Simulation summary

compound; symmetry; system; method; D(E) averaged from about 0.4 eV below to about 0.4 eV above EF [states/eV per atom]
Pd7InSb2As2; C2/m; neutral palladium vacancy defect (Vac_Pd) (6-fold site), supercell size: 48 atoms; hybrid DFT (HSE06); 0.263
1T-PtSe2; P-3m1; germanium on the platinum site (Ge_Pt), 1/9 substitution; optB88-vdW; 0.171